DFT results

| Compound | Symmetry | Case | Theory | Remark | Result |
|---|---|---|---|---|---|
| GeO2 (germania) | No. 119 | evaluated at temperature T = 600 K | DFT-r2SCAN | - | lattice thermal conductivity 4.5 W/(m K); isotopically pure lattice thermal conductivity 4.5 W/(m K); lattice thermal conductivity in 100 nm grains 3.7 W/(m K); lattice thermal diffusivity 2.1 mm²/s; heat capacity weighted anharmonic linewidth percent of frequency 3.1 |
| Sn2Sb2Te5 | No. 164 | - | r²SCAN+SOC | The undoped crystal's own electrons and holes change the coefficient by 10 μV/K or more up to 10¹⁸ per cm³ at 300 K, up to 10¹⁹ at 600 K and up to 10²⁰ at 900 K, and the second set's often at heavier doping and lower temperature too. Those values hang on the gap, and on giving electrons and holes the same relaxation time. r2SCAN usually makes a gap too narrow. HSE06 gives these bands a gap of 0.15 eV | undoped Seebeck coefficient with scattering by density of states (900 K) 19 μV/K |
| Rb2Pd3Se4 | No. 70 | Ba_Rb | DD-RSH-CAM | further charges may be stable | transition level above valence band (+1/0) 1.78 eV; transition level below conduction band (+1/0) 0.28 eV |
| Tl (0001) on top of α-silicon nitride-type Si3N4 (10−10) | - | - | r²SCAN+rVV10 with HSE06 band edges | - | electron barrier 4.10 eV |
| RbCoIrS3 | No. 11 | Mössbauer hyperfine parameters of 193Ir | DFT-r2SCAN | - | quadrupole splitting (Ir) 0.74 mm/s; field gradient Vzz (Ir) 4.22 ×10²¹ V/m²; field gradient's asymmetry (Ir) 0.91 |
| Sr2TiPd4Sb3 | No. 115 | - | DFT-r2SCAN | - | mean spins with what they induce (Ti) 1.29 μB |
| Cu (111) on top of LaInO3 (010) | - | - | r²SCAN+rVV10 with HSE06 band edges | - | electron barrier 1.90 eV |
| SrCaSn | No. 62 | V_Sn | DD-RSH-CAM | further charges may be stable | transition level above valence band (+2/+1) 0.43 eV; transition level below conduction band (+2/+1) 0.18 eV |
| Ti4PN2 | No. 63 | - | DFT-r2SCAN | - | width of hyperbolic range 0.00 eV |
| CrGe2F6 | C2/c | - | r²SCAN+SOC | - | orbital moments (spins along [1 0 −0.64], Cr) -0.026 μB |
| BaSr3Ca3 | No. 148 | - | DFT-r2SCAN | - | resistivity times mean free path along worst axis 225 ×10⁻¹⁶ Ω m² |
| Cu3S2 | P-421m | - | r²SCAN+SOC | - | magnetic anisotropy constant 0.21 MJ/m³; magnetic anisotropy energy 0.034 meV per magnetic atom |
| FeNiP | No. 129 | - | r²SCAN+SOC | - | magnetic anisotropy constant 1.50 MJ/m³; magnetic anisotropy energy 0.32 meV per magnetic atom; magnetic anisotropy field 9.2 T; magnetic hardness parameter 3.35; bound on the energy product 33 kJ/m³ |
| CaNi2(O2)(PO4)2 | Fddd | - | r²SCAN+U | - | volume 11 Å³ per atom |
| Ir2AuBe3 | No. 123 | Mössbauer hyperfine parameters of 197Au | DFT-r2SCAN | - | quadrupole splitting (Au) -2.46 mm/s; field gradient Vzz (Au) -23.2 ×10²¹ V/m²; field gradient's asymmetry (Au) 0.00 |
| Ba2IrO4 | No. 139 | - | DFT-r2SCAN | - | sizes of spin moments (with spin-orbit coupling, Ir) 0.21 μB |
| YAuSnSe3 | No. 62 | Mössbauer hyperfine parameters of 197Au | r²SCAN+rVV10 | - | quadrupole splitting (Au) -4.45 mm/s; field gradient Vzz (Au) -41.9 ×10²¹ V/m²; field gradient's asymmetry (Au) 0.05 |
| BaNi9P5 | No. 194 | - | DFT-r2SCAN | - | least unscreened plasma energy over polarisations 1.64 eV; lowest plasmon 16.27 eV; width of hyperbolic range 0.00 eV |
| Ca4Ag2AuIn | No. 166 | - | DFT-r2SCAN | - | field gradient Vzz (Au) 5.29 ×10²¹ V/m²; field gradient's asymmetry (Au) 0.00; quadrupole coupling size (Au) 69.9 MHz; highest NQR line (Au) 35.0 MHz |
| Hf2Pd9Pt | No. 123 | - | DFT-r2SCAN | - | field gradient Vzz (Hf) -0.94 ×10²¹ V/m²; quadrupole coupling size (Hf) 76.4 MHz; highest NQR line (Hf) 16.4 MHz; field gradient Vzz (Pt) -5.25 ×10²¹ V/m²; field gradient's asymmetry (Pt) 0.00 |
| Ca5Ge2P | No. 140 | - | DFT-r2SCAN | - | energy above hull 48 meV/atom; cohesive energy 3.57 eV/atom |
| TlMnScF6 | No. 149 | - | r²SCAN+SOC | - | magnetic anisotropy constant -0.0017 MJ/m³; magnetic anisotropy energy -0.0016 meV per magnetic atom |
| TlAlGeS3 | No. 11 | As_Ge | DFT-HSE06 | - | transition level above valence band (+1/-1) 0.62 eV; transition level below conduction band (+1/-1) 0.49 eV |
| CsAuPaTe3 | Cmcm | 197Au Mössbauer spectrum | r²SCAN+rVV10 | - | quadrupole splitting (Au) -0.48 mm/s; field gradient Vzz (Au) -4.53 ×10²¹ V/m²; field gradient's asymmetry (Au) 0.18 |